First-principles data

SnSi5C4Ge2 (R3); mBJ; hole mass (harmonic mean over directions): 0.433 m_e
AlBN2 (P3m1); SCAN; formation energy: -1.10 eV/atom
ReSTe (P-6m2), P = 8 GPa; r²SCAN+rVV10; magnetic moment: 0.13 μB/atom
ScHfMo2Ga2 (Amm2), -1.5% [010] uniaxial strain; DFT (PBEsol); lattice constant a: 8.684 Å; lattice constant b: 5.152 Å; lattice constant c: 9.137 Å; density: 9.014 g/cm³; mean distance to the nearest neighbour: 2.706 Å; shortest distance from Mo to its first shell of neighbours: 2.461 Å
Mo3S4Te2, 2D form, uniaxial strain of +1.6% parallel to the shortest primitive vector; DFT (PBEsol) (remark: doubtful); ionization potential: 4.86 eV
Ru3Fe2Ge2Si (Pbam); DFT (PBE); lattice constant a: 5.349 Å; lattice constant b: 9.944 Å; lattice constant c: 3.969 Å
CdZn3O4 (Pm), +1.5% biaxial strain in the (001) plane; DFT (PBE) (remark: doubtful: the gap is so narrow that the bands may be inverted); electron effective mass: 0.07 m_e
HfZrTiN3 (P3m1), +1.6% [11-20] uniaxial strain; DFT (PBEsol); density of states within about 0.2 eV of the Fermi level: 0.343 states/eV per atom; energy relative to the unstrained cell: 3.145 meV/atom; uniaxial stress, positive in tension: 5.989 GPa